DFT results

PBEsol ΔSCF on HSE06 geometries run on Si3N4 on the polar faces of GaN, N atom (bonded to 2 Si at 1.73 to 1.74 Å and 1 Ga at 1.88 Å; 0.0 Å from the defect's centre; 1.1 Å into the amorphous Si3N4 from the interface at the Ga face (0001) of GaN) at an N dangling bond (backed by two Si and one Ga) (charge -1; 1.1 Å into the amorphous Si3N4 from the interface at the Ga face (0001) of GaN) in a stack (remark: atoms' shifts narrowly missed their lab check; one small model of the interface; includes this model's interface dipole) finished: core-level N 1s binding-energy shift (relative to the mean line inside the GaN without the defect) = -1.43 eV, initial-state part of the N 1s shift (relative to the mean line inside the GaN without the defect) = -2.03 eV, final-state (screening) part of the N 1s shift (relative to the mean line inside the GaN without the defect) = 0.60 eV
PBEsol ΔSCF on r²SCAN+rVV10 geometries run on (2×1)-reconstructed Si(100) surface with each dimer atom capped by one H, N atom (in C2H6N; bonded to 2 C, and to Si of the surface) of the adsorbed product of the step Si-H* + HfCp(NMe2)3 → Si-NMe2* + HfH(C5H5)(NMe2)2, coverage 0.85 per nm² (remark: not checked against measurements; the product may have lower forms) finished: core-level N 1s binding-energy shift (relative to N bonded to 2 C and Hf in gaseous HfCp(NMe2)3, a mean over 3 such atoms) = -0.11 eV
HSE06 ΔSCF on r²SCAN+rVV10 geometries run on hydroxylated m-HfO₂(1̄11) with 2.3 terminal OH, 2.3 bridging OH and 2.3 H₂O per nm², N atom (in C12H33HfN4; bonded to H, 2 C and Hf) of reacted Hf(NEtMe)4 (turned into C12H33HfN4 (with H from the slab, on Hf and O)), coverage 0.76 per nm² (remark: not checked against measurements; other products may be lower) finished: core-level N 1s binding-energy shift (relative to N bonded to 2 C and Hf in gaseous Hf(NEtMe)4) = 1.91 eV
r²SCAN ΔSCF on r²SCAN+rVV10 geometries run on hydroxylated α-Al2O3(0001), with 15.3 bridging OH per nm², N atom (in a molecule with no bond to the surface; bonded to H, C and Si; accepting an H bond from O) of intact adsorbed SiH2(NHtBu)2, coverage 0.73 per nm² (remark: not checked against measurements) finished: core-level N 1s binding-energy shift (relative to N bonded to H, C and Si in gaseous SiH2(NHtBu)2) = -0.68 eV, initial-state part of the N 1s shift (relative to N bonded to H, C and Si in gaseous SiH2(NHtBu)2) = 0.18 eV, final-state (screening) part of the N 1s shift (relative to N bonded to H, C and Si in gaseous SiH2(NHtBu)2) = -0.86 eV
PBEsol ΔSCF on r²SCAN+rVV10 geometries run on OH-terminated anatase TiO₂(001) (4.7 terminal OH nm⁻²), N atom (in C9H24N3Ti; bonded to 2 C and Ti; one of 3 alike) of the adsorbed product of the step O-H* + Ti(NEtMe)4 → O-Ti(NEtMe)3* + HNEtMe, coverage 0.78 per nm² (remark: not checked against measurements; the real surface's full reconstruction is left out; the product may have lower forms) finished: core-level N 1s binding-energy shift (relative to N bonded to 2 C and Ti in gaseous Ti(NEtMe)4) = 0.19 eV
r²SCAN ΔSCF on r²SCAN+rVV10 geometries run on clean Mo(110), N atom (in C8H24N4Ta; bonded to 2 C and Ta; one of 2 alike) of reacted Ta(NMe2)5 (split into C8H24N4Ta (on Mo) and C2H6N (on Mo)), coverage 0.89 per nm² (remark: not checked against measurements; other products may be lower; the hole is probably overscreened in this small cell; a charge-transfer final state, so the main line may lie higher) finished: core-level N 1s binding-energy shift (relative to N bonded to 2 C and Ta in gaseous Ta(NMe2)5, a mean over 5 such atoms, after adding the adsorbate-free surface's work function) = -0.21 eV, final-state (screening) part of the N 1s shift (relative to N bonded to 2 C and Ta in gaseous Ta(NMe2)5, a mean over 5 such atoms, after adding the adsorbate-free surface's work function) = -1.72 eV